{"formula": "Al1 Na1 Se2", "sg": "C2/c, no. 15", "xc": "MS2", "remark": "doubtful: it includes the strain energy of another functional's geometry", "formation energy [eV atom⁻¹]": -1.12}
{"formula": "As1 At3", "sg": "R-3, no. 148", "xc": "rMS-RPBEl", "remark": "doubtful: it includes the strain energy of another functional's geometry", "formation energy [eV atom⁻¹]": -0.40}